DFT results

Ba$_3$Se$_2$S in No. 71 (T/K = 300) was studied in r²SCAN+rVV10, where its median free path ℓ of the phonons that carry heat equals 37 nm, its median group velocity of heat-carrying phonons equals 1.8 km s⁻¹ and its τ$_{median}$ of heat-conducting phonons equals 19 ps. K$_4$CdAs$_2$ in No. 166 (T/K = 300) was studied in r²SCAN+rVV10, where its median free path ℓ of the phonons that carry heat equals 19 nm, its median group velocity of heat-carrying phonons equals 1.8 km s⁻¹ and its τ$_{median}$ of heat-conducting phonons equals 10 ps. Within r²SCAN+rVV10, BeGeSb$_2$ in No. 122 (T/K = 600) is found to have a median free path ℓ of the phonons that carry heat of 200 nm, a median group velocity of heat-carrying phonons of 2.3 km s⁻¹ and a τ$_{median}$ of heat-conducting phonons of 76 ps. BiGeTe3 in P-31m (at 600 K) was studied in r²SCAN+rVV10, where its median free path ℓ of the phonons that carry heat equals 22 nm, its median group velocity of heat-carrying phonons equals 1.4 km s⁻¹ and its τ$_{median}$ of heat-conducting phonons equals 13 ps. Within r²SCAN+rVV10, Ba$_2$MnHfSe$_5$ in No. 36 (T/K = 600) is found to have a median free path ℓ of the phonons that carry heat of 10 nm, a median group velocity of heat-carrying phonons of 1.6 km s⁻¹ and a τ$_{median}$ of heat-conducting phonons of 5.5 ps. Within DFT-r2SCAN, half-Heusler TaCoSn in No. 216 (T/K = 300) is found to have a median free path ℓ of the phonons that carry heat of 56 nm, a median group velocity of heat-carrying phonons of 2.7 km s⁻¹ and a τ$_{median}$ of heat-conducting phonons of 20 ps. Within r²SCAN+rVV10, ordered Ag$_3$Ta$_{0.5}$Nb$_{0.5}$S$_4$ in No. 115 (T/K = 300) is found to have a median free path ℓ of the phonons that carry heat of 44 nm, a median group velocity of heat-carrying phonons of 1.6 km s⁻¹ and a τ$_{median}$ of heat-conducting phonons of 24 ps. Sr$_3$Cr$_2$O$_6$ in No. 139 (T/K = 300) was studied in r²SCAN+U, where its median free path ℓ of the phonons that carry heat equals 19 nm, its median group velocity of heat-carrying phonons equals 3.2 km s⁻¹ and its τ$_{median}$ of heat-conducting phonons equals 5.9 ps. fcc iridium (T/K = 300) was studied in DFT-r2SCAN, where its median free path ℓ of the phonons that carry heat equals 64 nm, its median group velocity of heat-carrying phonons equals 2.0 km s⁻¹ and its τ$_{median}$ of heat-conducting phonons equals 26 ps. La$_2$CoHfO$_6$ in No. 14 (T/K = 600) was studied in r²SCAN+U, where its median free path ℓ of the phonons that carry heat equals 21 nm, its median group velocity of heat-carrying phonons equals 2.6 km s⁻¹ and its τ$_{median}$ of heat-conducting phonons equals 5.3 ps. Within DFT-r2SCAN, NaNbS$_2$ in No. 194 (T/K = 300) is found to have a median free path ℓ of the phonons that carry heat of 37 nm, a median group velocity of heat-carrying phonons of 3.2 km s⁻¹ and a τ$_{median}$ of heat-conducting phonons of 11 ps. BaCo$_2$Si$_2$O$_7$ in No. 15 (T/K = 300) was studied in r²SCAN+U, where its median free path ℓ of the phonons that carry heat equals 30 nm, its median group velocity of heat-carrying phonons equals 2.6 km s⁻¹ and its τ$_{median}$ of heat-conducting phonons equals 10 ps. Cu3TaSe3S in R3m (at 600 K) was studied in DFT-r2SCAN, where its median free path ℓ of the phonons that carry heat equals 48 nm, its median group velocity of heat-carrying phonons equals 1.9 km s⁻¹ and its τ$_{median}$ of heat-conducting phonons equals 23 ps. Within DFT-r2SCAN, Cu3MoS4 in P-43m (at 300 K) is found to have a median free path ℓ of the phonons that carry heat of 43 nm, a median group velocity of heat-carrying phonons of 1.9 km s⁻¹ and a τ$_{median}$ of heat-conducting phonons of 21 ps. sodalite-type Li$_4$Al$_3$Ge$_3$O$_{12}$Br (T/K = 300) was studied in DFT-r2SCAN, where its median free path ℓ of the phonons that carry heat equals 110 nm, its median group velocity of heat-carrying phonons equals 2.9 km s⁻¹ and its τ$_{median}$ of heat-conducting phonons equals 34 ps. Within r²SCAN+rVV10, InGeAsS in No. 156 (T/K = 300) is found to have a median free path ℓ of the phonons that carry heat of 70 nm, a median group velocity of heat-carrying phonons of 2.0 km s⁻¹ and a τ$_{median}$ of heat-conducting phonons of 33 ps.